First-principles data

Within r²SCAN, a (11-20) slab of Pb<sub>4</sub>S<sub>5</sub>Sn (space group R-3m, No. 166) (6.2-Å-thick slab) (remark: doubtful: it includes the strain energy of another functional's geometry) is found to have a surface energy γ of 0.47 J/m².

Within r2SCAN+D3(BJ)-ATM, Se substituting for Ti in Ba2TiO4 (space group P21/c) (1 in 4) (remark: doubtful: it includes the strain energy of another functional's geometry) is found to have a substitution energy E<sub>sub</sub> of 8.11 eV.

The (110) surface of Rh2CoAl (space group Fm-3m) (6.3 Å film) was studied in r²SCAN, where its net magnetization equals 0.81 μB/atom.

Within PBEsol, a neutral Te vacancy (site 1 of 4) in HgZn2SeTe2 (space group P1) (24-atom cell, from the pure elements) is found to have an E<sub>f</sub> of 1.70 eV.

Within PBEsol, substitutional bismuth on the platinum site (site 1 of 2) in D024 Pt<sub>3</sub>Ti (space group P6<sub>3</sub>/mmc, No. 194) (1 of 24 replaced) is found to have a DOS within ~0.4 eV of E<sub>F</sub> of 0.636 states/eV per atom.

Within PBEsol, substitutional yttrium on the lead site in α-O<sub>2</sub>Pb (1 of 8 replaced) is found to have a lattice parameter a of 5.150 Å, a unit-cell parameter b of 5.852 Å, a length of lattice vector c of 5.481 Å, an average nearest-neighbor distance at the 6-coordinate dopant site of 2.258 Å and a volume change per atom of 0.296 %.

A (110) slab of Al<sub>5</sub>Cu (space group Pmmm, No. 47) (4.5-Å-thick slab) was studied in r²SCAN, where its work function Φ equals 4.33 eV.

Neutral hydrogen in an interstitial position in Pd<sub>2</sub>S<sub>3</sub> (space group Pmmn, No. 59) (30-atom supercell) was studied in vdW-DF2, where its calculated gap between the highest occupied and lowest unoccupied levels equals 0.000 eV.